Calculated properties

cubic W5V3 in Im-3m, -1.5% biaxial strain in the (110) plane by DFT (r2SCAN) -> N(E) within ~0.2 eV of EF 0.525 states/eV per atom, strain energy per atom 9.090 meV per atom, direction-averaged in-plane stress σip (positive for tension) -6.414 GPa
trigonal CuPt2B in P-3m1 by DFT-PBEsol -> N(E) within ~0.2 eV of EF 0.210 states/eV per atom, mean Fermi speed 7.206 10⁵ m/s, arithmetic mean of the Voigt and Reuss shear moduli 40.73 GPa, polycrystalline Young's modulus (Hill) 114.5 GPa, stiffness matrix element C11 235.7 GPa, stiffness matrix element C12 170.4 GPa
orthorhombic SnGaZn2Sr in Imm2 by hybrid DFT (HSE06) -> N(E) within ~0.2 eV of EF 0.199 states/eV per atom
rhombohedral AlZr6O in R-3 by DFT (r2SCAN) -> N(E) within ~0.2 eV of EF 0.814 states/eV per atom
tetragonal AgPdY2 in P4/mmm by BLYP+U -> N(E) within ~0.2 eV of EF 0.830 states/eV per atom
hexagonal SnPd in P63/mmc by DFT-PBEsol -> N(E) within ~0.2 eV of EF 0.455 states/eV per atom, mean Fermi speed 8.625 10⁵ m/s
tetragonal CdZnPt2Sr in I-4m2, on the lattice of SrPt2ZnIn by r2SCAN+SOC -> N(E) within ~0.2 eV of EF 0.383 states/eV per atom
NiAs-type IrSb, +3.6% uniaxial strain along [1-100] by WC -> N(E) within ~0.2 eV of EF 0.498 states/eV per atom, mean Fermi speed 7.209 10⁵ m/s
OsCu5 in Cmmm, on the lattice of OsPt5 by hybrid DFT (HSE06) -> N(E) within ~0.2 eV of EF 0.487 states/eV per atom
orthorhombic Nb4C3N in Cmmm, on the lattice of Hf4C3N by DFT-PBEsol -> N(E) within ~0.2 eV of EF 0.309 states/eV per atom
HfTa3C4 in Cmmm by hybrid DFT (HSE06) -> N(E) within ~0.2 eV of EF 0.236 states/eV per atom, arithmetic mean of the Voigt and Reuss shear moduli 239.2 GPa, polycrystalline Young's modulus (Hill) 576.6 GPa, Hill-averaged Poisson ratio 0.205, longitudinal sound velocity vl (polycrystalline) 6.760 km/s, vt (polycrystal) 4.117 km/s
trigonal Ga3Ir2 in P-3m1 by DFT-PBEsol -> N(E) within ~0.2 eV of EF 0.526 states/eV per atom, arithmetic mean of the Voigt and Reuss shear moduli 57.36 GPa, polycrystalline Young's modulus (Hill) 156.0 GPa, stiffness matrix element C11 266.0 GPa, stiffness matrix element C12 134.6 GPa, stiffness matrix element C13 137.4 GPa
hexagonal CoIrV in P63/mmc, +1.5% biaxial strain in the (0001) plane by hybrid DFT (HSE06) -> N(E) within ~0.2 eV of EF 0.438 states/eV per atom, strain energy per atom 10.86 meV per atom, direction-averaged in-plane stress σip (positive for tension) 9.679 GPa
ZrInSi2 in P4/mmm, on the lattice of ZrInAl2 by hybrid DFT (HSE06) -> N(E) within ~0.2 eV of EF 0.484 states/eV per atom
TaMoCN in Pmn21 by optB88-vdW -> N(E) within ~0.2 eV of EF 0.394 states/eV per atom
tetragonal Al3Ru2 in I4/mmm, -1.5% biaxial strain in the (110) plane by revTPSS -> N(E) within ~0.2 eV of EF 0.262 states/eV per atom, strain energy per atom 7.985 meV per atom, direction-averaged in-plane stress σip (positive for tension) -6.507 GPa